[r2SCAN+rVV10] NbSeS (P-3m1): atomic volume = 21.0 Å³ per atom